Task: estimate the HSE06 on r2SCAN geometries result for an O atom (neighbours Zn at 2.04 Å (which has 4 O), In at 2.15 Å (5 O), In at 2.18 Å (5 O), In at 2.18 Å (3 O); 2.98 Å from the defect) at an O vacancy holding one H (charge 0; as H on metal; the missing O was bonded to 3 In; nearest metals In at 2.1 Å, In at 2.1 Å, In at 2.2 Å, Zn at 2.9 Å and Ga at 3.5 Å) in amorphous InGaZnO4 (cooled at 3 K/ps) (remark: not checked against measurements; a learned potential made the glass; it may ionize in a larger cell; this form is never the stable one in HSE06).
Answer: ¹⁷O a_iso -81.5 MHz, ¹⁷O hyperfine coupling A_xx (smallest-magnitude principal value) -72.3 MHz, intermediate-magnitude ¹⁷O A-tensor principal component -73.3 MHz and principal ¹⁷O hyperfine coupling constant of largest magnitude -99.0 MHz